Relaxed structures from a DFT study of interstitial B near the interface of amorphous Al2O3 on amorphous InGaZn4O7

They can include metastable forms and reference structures, such as a clean host or a free molecule. Learned potentials proposed many of the starting structures, and made any amorphous part.

A periodic cell (Al52BGa11In11O155Zn44, charge +1), relaxed in r2SCAN:
274
Lattice="11 0 0 0 11 0 0 0 25.5228" pbc="T T T"
O 2.197 0.32 0.002
Al 3.642 1.349 0.046
Zn 3.576 4.382 0.054
Zn 0.577 1.33 0.216
O 5.525 3.875 0.172
O 8.584 7.758 0.178
Al 10.709 4.569 0.353
Zn 2.267 6.968 0.385
Zn 10.534 7.895 0.44
Zn 5.105 8.638 0.383
Ga 6.66 0.502 0.524
O 7.029 9.735 0.581
In 7.588 5.821 0.673
O 3.224 8.844 0.8
Zn 8.622 2.321 1.418
O 2.999 5.595 1.444
O 6.019 7.203 1.431
O 3.964 1.878 1.704
O 10.426 1.569 1.83
O 6.875 1.37 2.132
O 7.768 3.987 2.07
O 10.863 4.473 2.144
O 0.878 7.608 2.093
In 7.746 8.457 2.129
In 5.711 3.203 2.277
Zn 4.465 6.53 2.383
Zn 1.359 5.702 2.584
O 8.69 6.6 2.558
Zn 2.37 8.902 2.63
Zn 10.675 10.905 2.774
Ga 3.049 0.971 3.042
O 9.534 9.362 2.977
O 1.659 10.696 3.024
Zn 0.32 2.785 3.182
O 4.875 4.882 3.312
Zn 10.489 7.683 3.518
In 8.941 4.83 3.649
O 3.799 7.917 3.631
O 6.946 9.601 3.656
O 2.152 2.436 3.806
O 4.373 0.001 3.854
Zn 6.289 0.634 3.864
O 5.471 2.521 4.398
O 1.951 5.485 4.453
Zn 5.264 8.97 4.461
Ga 8.632 10.033 4.618
O 10.197 3.391 4.723
In 3.423 3.854 4.651
O 10.27 0.192 4.79
Zn 5.739 5.781 4.81
O 0.949 8.436 4.835
O 9.949 6.347 5.024
Zn 2.616 7.318 5.093
Zn 1.071 10.393 5.06
O 7.556 5.04 5.272
O 7.646 0.451 5.373
O 6.339 7.41 5.571
Zn 4.261 0.547 5.731
In 0.378 4.853 5.754
O 8.902 8.676 5.843
Zn 9.385 1.585 5.93
Ga 8.116 6.879 5.911
O 4.631 4.707 6.065
O 2.389 0.245 6.209
In 6.421 3.272 6.185
O 5.048 9.791 6.221
O 1.83 3.561 6.647
In 10.768 8.02 6.557
O 3.245 7.758 6.859
Zn 6.617 10.844 6.937
Zn 1.43 1.662 6.991
O 5.331 1.492 7.098
O 8.146 2.482 7.152
Zn 5.339 8.187 7.254
O 0.56 6.232 7.38
Zn 2.786 9.626 7.429
O 10.647 1.479 7.618
O 8.669 6.872 7.733
O 0.788 9.397 7.66
Zn 4.65 5.198 7.924
O 6.191 4.084 8.202
Zn 2.268 6.868 8.233
Ga 1.932 3.841 8.507
O 6.737 9.655 8.454
Zn 4.111 1.226 8.604
Zn 9.629 2.886 8.557
O 5.541 6.815 8.568
Zn 10.985 10.836 8.642
Zn 6.871 2.38 8.796
Zn 10.147 5.774 8.849
Zn 7.237 5.662 8.86
O 2.452 2.144 9.018
O 3.08 5.146 9.046
O 3.788 10.322 8.973
In 8.366 8.53 9.12
O 0.31 4.135 9.263
O 8.717 4.495 9.354
O 9.437 10.206 9.721
O 5.511 1.502 9.989
O 2.443 7.56 10.015
O 8.415 2.066 10.06
O 10.326 7.24 10.135
Zn 5.639 10.293 10.056
O 1.085 10.883 10.278
O 7.502 7.145 10.406
Zn 5.565 7.44 10.406
In 2.785 9.613 10.741
Ga 8.462 0.422 10.84
Zn 3.379 5.705 10.944
In 1.861 1.656 11.04
Ga 0.911 7.308 11.012
Ga 8.365 3.711 11.095
Zn 0.278 4.411 11.249
O 4.709 8.943 11.292
Ga 5.344 2.565 11.444
O 6.534 3.96 11.381
Zn 10.654 10.005 11.438
O 7.049 10.454 11.383
O 0.072 2.544 11.576
O 3.603 3.434 11.61
Zn 8.888 6.95 11.749
O 9.521 5.022 11.81
O 4.942 6.255 11.907
O 3.295 0.393 11.955
O 1.551 5.774 11.965
O 1.106 8.822 12.021
O 9.549 0.335 12.33
O 9.344 8.621 12.646
B 2.834 3.555 12.767
Zn 6.358 5.313 12.822
O 8.397 2.69 12.866
Zn 4.764 7.908 13.006
Zn 7.771 9.684 13.009
O 5.555 1.68 13.147
Ga 10.125 1.994 13.091
Al 4.134 0.452 13.478
O 7.947 6.174 13.633
O 3.1 4.564 13.671
Zn 10.964 8.597 13.679
Zn 9.604 5.195 13.763
O 2.973 7.509 13.81
Al 1.943 6.073 13.857
Zn 1.772 2.267 14.028
Ga 7.142 2.423 14.135
O 0.161 6.687 14.118
O 6.379 8.328 14.122
O 0.279 1.122 14.235
O 10.526 3.641 14.311
O 4.26 9.873 14.332
Zn 4.447 3.036 14.413
O 6.192 4.049 14.422
O 7.183 10.681 14.606
O 3.4 1.413 14.717
O 1.251 9.569 14.835
Al 2.86 8.845 14.929
Al 7.587 7.291 14.966
Al 5.824 9.723 15.278
Al 0.373 10.958 15.5
O 1.716 5.73 15.689
O 7.857 1.88 15.767
O 9.098 7.754 15.822
Al 0.155 6.668 15.926
O 9.726 10.367 15.909
Al 8.145 0.157 15.978
Al 10.858 3.746 16.017
O 4.303 5.674 16.023
O 1.62 3.176 16.132
Al 5.925 4.805 16.118
O 6.777 6.398 16.23
O 4.606 3.285 16.335
Al 2.954 4.452 16.278
O 10.144 5.363 16.524
O 5.361 0.108 16.587
O 3.187 8.295 16.571
O 6.468 8.892 16.72
Al 9.775 8.91 16.948
O 0.895 0.538 16.992
O 7.445 4.163 17.002
O 0.376 8.096 17.024
Al 4.869 1.719 17.158
O 9.943 2.872 17.197
Al 1.67 1.956 17.485
Al 8.025 2.527 17.512
Al 3.643 6.532 17.488
Al 8.658 5.32 17.555
O 7.788 0 17.728
Al 6.515 7.44 17.811
Al 1.929 8.608 17.827
O 3.31 1.486 17.959
O 3.021 4.812 17.982
Al 6.144 10.222 18.006
O 6.23 2.297 18.208
O 5.137 6.493 18.459
O 7.888 6.582 18.542
O 9.537 9.401 18.643
O 2.506 7.211 18.663
O 2.219 10.02 18.8
O 1.16 2.938 18.864
O 8.866 1.891 19.053
Al 10.283 3.053 19.067
O 9.257 4.553 19.099
O 6.018 8.783 19.089
Al 8.994 0.127 19.227
O 5.126 0.107 19.336
Al 3.36 0.287 19.255
Al 2.539 4.177 19.534
Al 5.808 3.077 19.716
O 4.002 3.113 20.088
O 6.528 4.669 20.06
O 1.162 5.293 20.084
Al 5.253 5.894 20.128
O 0.761 8.387 20.133
Al 10.031 8.479 20.058
Al 8.253 5.592 20.157
O 10.707 0.234 20.253
Al 2.058 6.953 20.357
Al 1.203 10.12 20.421
O 9.386 6.966 20.48
O 7.796 10.802 20.541
Al 5.079 8.621 20.592
O 3.612 5.572 20.652
O 2.478 0.382 20.784
Al 6.146 0.331 20.882
O 10.6 3.005 20.91
O 3.344 8.332 20.995
O 5.953 2.058 21.147
O 5.896 7.139 21.213
Al 0.586 4.358 21.432
O 9.544 9.17 21.634
Al 10.779 1.415 21.664
O 5.338 9.966 21.672
Al 4.307 2.623 21.84
O 2.217 3.756 22.029
O 8.403 5.53 22.032
O 1.864 6.636 22.156
Al 9.056 7.284 22.2
Al 8.444 10.478 22.218
O 0.975 10.052 22.358
O 9.266 1.127 22.517
Al 3.315 5.326 22.524
Al 2.383 0.303 22.579
O 3.998 1.134 22.751
O 4.75 4.077 22.81
Al 3.005 8.064 22.77
O 1.103 1.603 22.927
O 6.87 0.314 22.985
O 10.808 4.792 22.974
O 7.663 7.924 23.022
Al 6.006 7.207 23.108
O 4.241 6.819 23.178
O 10.465 7.484 23.285
O 7.575 3.365 23.408
Al 8.973 4.569 23.359
Al 10.647 9.3 23.384
Al 5.099 10.558 23.394
O 3.282 9.844 23.501
Al 7.932 1.647 23.557
Al 0.847 6.346 23.672
Al 1.671 3.249 23.769
O 8.995 9.945 23.889
Al 6.062 4.202 24.014
O 2.3 5.075 24.09
O 5.78 8.863 24.103
O 6.567 5.864 24.223
O 1.966 7.861 24.243
Al 7.73 8.892 24.561
O 3.057 2.728 24.741
Al 2.142 9.57 25.027
O 5.071 0.413 25.086
O 0.427 3.151 25.111
O 9.097 4.721 25.14
O 0.32 9.535 25.097
O 8.04 1.464 25.285
O 0.367 6.138 25.437

A periodic cell (Al52BGa11In11O155Zn44, charge +2, net moment 1 μB), relaxed in r2SCAN:
274
Lattice="11 0 0 0 11 0 0 0 25.5228" pbc="T T T"
Al 3.615 1.379 0.034
Zn 3.56 4.404 0.085
Zn 0.541 1.353 0.204
O 5.514 3.918 0.185
O 8.555 7.766 0.179
Al 10.665 4.598 0.38
Zn 2.224 6.986 0.41
Zn 5.079 8.655 0.408
Ga 6.631 0.505 0.531
Zn 10.497 7.921 0.501
O 6.989 9.736 0.599
In 7.546 5.815 0.69
O 3.199 8.869 0.802
Zn 8.607 2.312 1.431
O 5.992 7.205 1.43
O 2.977 5.61 1.458
O 3.937 1.897 1.693
O 10.407 1.558 1.818
O 6.863 1.364 2.136
O 7.744 3.973 2.071
O 0.877 7.602 2.106
In 7.73 8.437 2.133
O 10.838 4.474 2.167
In 5.697 3.191 2.283
Zn 4.463 6.505 2.393
Zn 1.349 5.687 2.606
O 8.661 6.577 2.557
Zn 2.384 8.879 2.641
Zn 10.676 10.875 2.72
Ga 3.053 0.953 3.026
O 9.543 9.325 2.95
O 1.662 10.677 2.978
Zn 0.323 2.759 3.171
O 4.875 4.865 3.333
Zn 10.5 7.664 3.54
In 8.941 4.8 3.635
O 3.797 7.889 3.636
O 6.958 9.568 3.675
Zn 6.316 0.588 3.84
O 2.142 2.389 3.836
O 4.393 10.954 3.789
O 5.437 2.471 4.401
Zn 5.252 8.954 4.436
O 1.95 5.447 4.463
Ga 8.673 9.996 4.604
O 10.304 0.15 4.743
O 10.189 3.338 4.72
In 3.429 3.827 4.662
Zn 5.748 5.765 4.828
O 0.978 8.399 4.851
O 9.957 6.325 5.023
Zn 1.11 10.357 4.984
Zn 2.635 7.256 5.098
O 7.678 0.416 5.348
O 7.567 5.007 5.276
O 6.382 7.395 5.564
Zn 4.308 0.555 5.654
Zn 9.42 1.57 5.828
In 0.369 4.817 5.753
Ga 8.166 6.867 5.882
O 8.955 8.661 5.854
O 2.44 0.188 6.141
In 6.448 3.25 6.141
O 4.662 4.661 6.089
O 4.994 9.745 6.213
O 1.86 3.537 6.634
In 10.824 8.009 6.589
Zn 1.454 1.641 6.789
O 3.312 7.639 6.861
Zn 6.638 10.732 6.863
O 5.429 1.424 7.048
O 8.204 2.451 7.099
Zn 5.363 8.093 7.211
Zn 2.907 9.562 7.323
O 0.593 6.174 7.42
O 10.721 1.395 7.528
O 8.692 6.831 7.726
O 0.935 9.283 7.733
Zn 4.649 5.074 7.966
O 6.219 3.974 8.229
Zn 2.329 6.803 8.264
Zn 9.721 2.829 8.406
O 6.731 9.552 8.396
Zn 4.209 1.128 8.512
Ga 1.982 3.75 8.487
O 5.59 6.707 8.541
Zn 6.948 2.219 8.647
Zn 0.119 10.794 8.568
Zn 7.279 5.597 8.686
Zn 10.252 5.751 8.846
O 3.84 10.252 8.944
O 2.603 2.083 8.965
O 3.099 5.04 9.141
In 8.301 8.416 9.123
O 8.806 4.481 9.176
O 0.358 3.913 9.316
O 9.502 10.071 9.586
O 5.679 1.348 9.894
O 8.578 2.016 10.024
O 2.491 7.49 10.027
Zn 5.657 10.175 9.997
O 10.417 7.079 10.275
O 1.117 10.888 10.285
Zn 5.535 7.227 10.379
O 7.527 7.008 10.479
Ga 8.497 0.291 10.628
In 2.808 9.525 10.651
Ga 8.409 3.737 10.821
In 2.146 1.605 10.951
Zn 3.446 5.179 11.126
Ga 1.048 7.151 11.079
Zn 0.32 4.209 11.223
O 4.756 8.809 11.226
Zn 10.705 9.797 11.247
Ga 5.455 2.422 11.326
O 7.139 10.31 11.276
O 6.689 3.8 11.421
O 3.807 3.249 11.68
O 9.562 4.802 11.8
Zn 9 6.858 11.78
O 3.429 0.252 11.87
O 4.927 6.123 12.012
O 1.214 8.732 12.02
O 9.612 0.229 12.115
O 1.509 5.581 12.059
O 0.708 2.519 12.169
O 9.39 8.6 12.629
Zn 6.493 5.259 12.716
Ga 10.179 1.704 12.943
Zn 4.949 7.928 12.905
O 5.711 1.51 13.049
Zn 7.823 9.666 12.962
O 8.655 2.72 13.259
Al 4.165 0.545 13.405
Zn 0.041 8.699 13.617
Zn 4.258 3.423 13.677
Zn 9.31 4.587 13.748
O 8.019 6.054 13.665
Al 1.225 5.515 13.89
Ga 7.095 2.244 14.114
O 6.429 8.336 14.129
O 3.336 1.82 14.246
Zn 1.535 2.383 14.247
O 3.024 5.025 14.163
O 0.155 6.877 14.197
O 3.303 7.431 14.173
O 6.156 3.951 14.316
O 0.156 4.12 14.319
O 4.245 9.999 14.377
O 0.034 1.217 14.456
O 7.219 10.72 14.574
B 3.494 6.214 14.747
O 1.288 9.679 14.806
Al 7.584 7.208 14.957
Al 2.884 8.98 15.047
Al 5.842 9.784 15.25
Al 0.319 10.96 15.595
O 7.805 1.895 15.832
Al 10.847 6.835 15.95
O 9.031 7.776 15.875
Al 8.117 0.188 16
Al 6.119 4.587 16.035
O 1.36 5.677 16.014
O 4.034 5.964 15.979
O 9.663 10.379 15.977
O 1.85 3.157 16.127
O 6.625 6.306 16.144
Al 0.251 4.197 16.167
O 4.684 3.447 16.327
Al 3.092 4.356 16.387
O 9.887 5.413 16.424
O 5.316 0.215 16.559
O 3.075 8.404 16.688
O 6.424 8.946 16.714
O 7.489 4.052 17.043
Al 9.644 8.964 17.029
O 0.917 0.504 17.058
Al 4.744 1.814 17.148
O 0.25 8.216 17.068
O 10.681 3.028 17.306
Al 1.416 2.077 17.553
Al 7.727 2.341 17.604
Al 8.601 5.287 17.608
Al 3.471 6.633 17.624
O 7.672 0.154 17.756
Al 6.417 7.487 17.816
O 3.202 1.575 17.921
Al 1.78 8.716 17.924
O 3.066 4.868 18.042
Al 6.034 10.305 18.025
O 6.067 2.343 18.284
O 5.03 6.57 18.455
O 7.784 6.582 18.486
O 2.317 7.271 18.719
O 9.401 9.494 18.687
O 8.965 1.971 18.846
O 2.168 10.096 18.893
O 1.292 2.931 19.128
Al 10.366 3.169 19.102
O 9.245 4.609 19.126
O 5.936 8.843 19.075
Al 8.989 0.227 19.274
Al 3.261 0.436 19.283
O 5.036 0.171 19.359
Al 2.534 4.22 19.629
Al 5.717 3.143 19.804
O 6.471 4.731 20.054
O 1.095 5.34 20.118
Al 5.191 5.959 20.137
Al 9.935 8.576 20.094
O 3.958 3.136 20.152
Al 8.2 5.636 20.179
O 0.662 8.473 20.156
O 10.645 0.31 20.277
Al 1.94 7.012 20.417
O 9.244 7.071 20.453
Al 1.154 10.195 20.485
O 7.757 10.945 20.548
Al 4.997 8.682 20.597
O 3.561 5.603 20.664
O 2.416 0.468 20.845
Al 6.085 0.389 20.922
O 10.507 3.061 20.952
O 3.268 8.368 21.01
O 5.91 2.114 21.204
O 5.839 7.203 21.203
Al 0.548 4.384 21.47
Al 10.737 1.475 21.713
O 9.467 9.245 21.656
O 5.293 10.005 21.682
Al 4.239 2.66 21.91
O 8.397 5.564 22.027
O 2.187 3.8 22.054
O 1.813 6.674 22.186
Al 9.003 7.331 22.208
Al 8.388 10.544 22.252
O 0.902 10.125 22.395
Al 2.329 0.356 22.64
O 9.221 1.177 22.551
Al 3.274 5.368 22.56
O 3.958 1.161 22.8
O 4.708 4.127 22.831
Al 2.962 8.101 22.799
O 6.82 0.356 22.986
O 1.054 1.67 22.966
O 10.777 4.829 23.005
O 7.615 7.963 23.027
Al 5.96 7.253 23.121
O 4.2 6.858 23.181
O 10.424 7.531 23.268
O 7.533 3.413 23.405
Al 8.94 4.605 23.375
Al 10.591 9.345 23.433
Al 5.053 10.573 23.419
O 3.235 9.864 23.504
Al 7.874 1.698 23.574
Al 0.794 6.388 23.703
Al 1.634 3.31 23.81
O 8.941 9.985 23.918
Al 6.029 4.248 24.026
O 2.262 5.121 24.117
O 5.734 8.893 24.112
O 6.538 5.905 24.213
O 1.917 7.891 24.265
Al 7.693 8.907 24.583
O 3.04 2.773 24.742
Al 2.103 9.591 25.049
O 5.04 0.426 25.098
O 0.404 3.192 25.145
O 0.277 9.562 25.135
O 9.059 4.738 25.151
O 7.988 1.493 25.29
O 2.166 0.357 25.469
O 0.312 6.171 25.455

A periodic cell (Al52BGa11In11O155Zn44, charge +2, net moment 1 μB), relaxed in r2SCAN:
274
Lattice="11 0 0 0 11 0 0 0 25.5228" pbc="T T T"
Al 3.645 1.372 0.016
Zn 3.564 4.391 0.073
Zn 0.566 1.345 0.185
O 5.522 3.909 0.183
O 8.58 7.758 0.176
Al 10.69 4.582 0.362
Zn 2.249 6.992 0.415
Zn 5.106 8.654 0.396
Ga 6.659 0.501 0.529
Zn 10.522 7.909 0.481
O 7.021 9.733 0.591
In 7.574 5.814 0.69
O 3.228 8.871 0.797
Zn 8.627 2.316 1.422
O 2.995 5.601 1.446
O 6.014 7.201 1.423
O 3.948 1.891 1.68
O 10.428 1.552 1.799
O 6.881 1.363 2.134
O 7.755 3.972 2.066
O 0.897 7.596 2.095
In 7.747 8.436 2.127
O 10.853 4.459 2.151
In 5.709 3.186 2.275
Zn 4.482 6.5 2.378
Zn 1.359 5.677 2.586
O 8.682 6.576 2.555
Zn 2.4 8.88 2.629
Zn 10.684 10.87 2.706
O 9.555 9.322 2.948
Ga 3.066 0.95 3.014
O 1.673 10.676 2.96
Zn 0.33 2.752 3.16
O 4.884 4.859 3.322
Zn 10.506 7.652 3.518
In 8.945 4.795 3.633
O 3.815 7.887 3.619
O 6.971 9.571 3.666
Zn 6.325 0.587 3.837
O 2.15 2.382 3.825
O 4.402 10.953 3.786
O 5.442 2.467 4.398
O 1.957 5.446 4.446
Zn 5.265 8.954 4.429
In 3.434 3.823 4.646
Ga 8.681 9.997 4.599
O 10.312 0.153 4.733
O 10.194 3.334 4.711
Zn 5.751 5.763 4.818
O 0.984 8.4 4.828
O 9.956 6.325 5.014
Zn 1.12 10.358 4.964
Zn 2.641 7.258 5.069
O 7.686 0.416 5.349
O 7.568 5.001 5.27
O 6.382 7.394 5.551
Zn 4.316 0.555 5.654
In 0.374 4.821 5.733
Zn 9.412 1.568 5.827
Ga 8.164 6.865 5.875
O 8.954 8.66 5.853
O 2.444 0.194 6.125
In 6.442 3.25 6.143
O 4.658 4.663 6.075
O 5.017 9.753 6.205
O 1.861 3.529 6.608
In 10.832 8.026 6.564
Zn 1.424 1.637 6.74
O 3.309 7.662 6.828
Zn 6.649 10.738 6.872
O 5.427 1.428 7.058
O 8.19 2.446 7.109
Zn 5.364 8.102 7.201
Zn 2.895 9.573 7.322
O 0.582 6.186 7.394
O 10.708 1.398 7.517
O 8.657 6.818 7.719
O 0.919 9.313 7.712
Zn 4.635 5.077 7.948
O 6.201 3.979 8.228
Zn 2.331 6.802 8.212
Zn 9.69 2.827 8.406
O 6.745 9.555 8.405
Zn 4.196 1.142 8.521
Ga 1.968 3.742 8.459
O 5.558 6.714 8.53
Zn 0.104 10.809 8.577
Zn 6.924 2.227 8.662
Zn 7.248 5.605 8.703
Zn 10.199 5.754 8.779
O 3.83 10.266 8.933
O 2.6 2.103 8.991
O 3.069 5.053 9.109
In 8.321 8.415 9.134
O 0.317 3.918 9.235
O 8.772 4.483 9.205
O 9.5 10.086 9.609
O 5.665 1.351 9.916
O 8.562 2.021 10.05
O 2.45 7.545 9.952
Zn 5.657 10.178 9.999
O 10.329 7.108 10.2
O 1.097 10.924 10.298
Zn 5.506 7.248 10.365
O 7.49 7.017 10.473
Ga 8.474 0.291 10.645
In 2.788 9.558 10.643
Ga 8.364 3.742 10.847
Ga 0.981 7.201 10.948
In 2.117 1.645 10.976
Zn 0.216 4.194 11.124
Zn 3.45 5.177 11.073
O 4.721 8.825 11.207
Zn 10.699 9.834 11.281
O 7.137 10.284 11.29
Ga 5.42 2.423 11.352
O 6.641 3.816 11.419
O 3.771 3.269 11.684
O 9.517 4.829 11.831
Zn 8.946 6.865 11.778
O 3.394 0.279 11.876
O 1.416 5.595 11.897
O 4.893 6.134 11.988
O 1.176 8.715 11.988
O 9.579 0.224 12.15
O 0.638 2.567 12.162
Zn 6.447 5.266 12.728
O 9.406 8.555 12.678
Zn 4.926 7.949 12.888
Ga 10.13 1.718 12.958
Zn 7.826 9.653 12.994
O 5.663 1.521 13.073
O 8.603 2.735 13.268
Al 4.099 0.595 13.422
Zn 0.057 8.658 13.643
Zn 4.219 3.474 13.702
Al 1.179 5.494 13.661
O 7.958 6.081 13.698
Zn 9.225 4.597 13.786
O 2.904 5.101 14.096
O 6.404 8.425 14.069
O 3.256 1.889 14.221
Ga 7.064 2.202 14.161
O 3.374 7.478 14.18
Zn 1.471 2.452 14.258
O 6.105 3.951 14.311
O 0.128 4.219 14.361
O 0.499 6.929 14.381
O 4.203 10.076 14.398
O 10.998 1.273 14.474
O 7.229 10.781 14.582
B 3.433 6.236 14.732
O 1.3 9.729 14.757
Al 7.468 7.267 14.965
Al 2.881 9.005 15.046
Al 5.809 9.868 15.233
Al 0.322 10.978 15.569
O 7.853 1.909 15.86
Al 8.131 0.194 16.04
Al 6.05 4.647 16.011
O 3.925 5.921 15.969
O 8.704 7.951 15.984
O 9.699 10.406 15.964
O 6.441 6.385 16.106
Al 0.248 6.785 16.122
O 1.718 3.096 16.213
Al 0.144 4.187 16.232
O 4.635 3.47 16.333
O 1.44 5.513 16.4
O 9.961 5.64 16.44
O 5.4 0.31 16.537
Al 2.975 4.344 16.497
O 2.998 8.388 16.673
O 6.111 8.94 16.692
O 7.549 4.248 16.872
O 0.947 0.483 17.047
Al 9.608 8.98 17.021
O 0.256 8.265 17.078
Al 4.925 1.887 17.191
O 10.094 3.164 17.183
Al 8.123 2.666 17.48
Al 1.656 1.925 17.572
Al 8.656 5.422 17.582
Al 3.469 6.604 17.632
O 7.742 10.896 17.747
Al 6.378 7.508 17.77
O 3.351 1.563 17.964
Al 1.789 8.739 17.968
Al 6.053 10.281 17.995
O 3.201 4.814 18.147
O 6.298 2.455 18.219
O 5.013 6.613 18.477
O 7.752 6.624 18.49
O 2.313 7.255 18.711
O 9.529 9.475 18.713
O 8.981 1.893 18.883
O 1.196 2.964 18.922
O 2.253 10.121 18.902
Al 10.322 3.148 19.07
O 9.176 4.603 19.111
O 5.99 8.854 19.097
Al 8.99 0.159 19.239
O 5.152 0.222 19.343
Al 3.386 0.412 19.334
Al 2.568 4.202 19.687
Al 5.815 3.128 19.763
O 6.48 4.742 20.061
O 1.115 5.332 20.095
Al 5.199 5.954 20.128
Al 10.011 8.558 20.108
O 4.016 3.087 20.161
Al 8.171 5.666 20.17
O 0.74 8.485 20.151
O 10.712 0.301 20.296
Al 1.986 7.001 20.416
O 9.3 7.053 20.448
Al 1.207 10.212 20.499
Al 5.061 8.66 20.599
O 7.827 10.885 20.569
O 3.582 5.585 20.685
Al 6.174 0.369 20.918
O 2.488 0.474 20.858
O 10.547 3.066 20.91
O 3.328 8.341 21.004
O 6.01 2.105 21.183
O 5.88 7.176 21.209
Al 0.531 4.417 21.456
Al 10.765 1.485 21.69
O 9.546 9.222 21.678
O 5.322 10.01 21.663
Al 4.37 2.621 21.899
O 2.167 3.82 22.003
O 8.396 5.573 22.022
O 1.834 6.673 22.181
Al 9.041 7.322 22.206
Al 8.455 10.53 22.257
O 0.975 10.101 22.409
O 9.263 1.181 22.552
Al 3.297 5.35 22.552
Al 2.38 0.354 22.652
O 4.024 1.152 22.804
O 4.734 4.104 22.83
Al 3.002 8.088 22.792
O 1.091 1.664 22.939
O 6.866 0.34 22.981
O 10.769 4.837 22.994
O 7.651 7.964 23.018
Al 5.997 7.236 23.116
O 4.232 6.836 23.183
O 10.454 7.515 23.284
O 7.55 3.405 23.405
Al 8.937 4.616 23.372
Al 10.638 9.33 23.425
Al 5.097 10.561 23.409
O 3.289 9.85 23.502
Al 7.909 1.692 23.568
Al 0.825 6.376 23.701
Al 1.658 3.293 23.774
O 8.989 9.979 23.924
Al 6.048 4.239 24.032
O 2.278 5.098 24.094
O 5.771 8.88 24.104
O 6.575 5.892 24.213
O 1.956 7.877 24.261
Al 7.729 8.904 24.575
O 3.061 2.761 24.72
Al 2.139 9.582 25.034
O 5.072 0.416 25.095
O 0.426 3.18 25.115
O 9.078 4.73 25.15
O 0.315 9.547 25.133
O 8.014 1.49 25.286
O 2.193 0.353 25.429
O 0.346 6.154 25.452
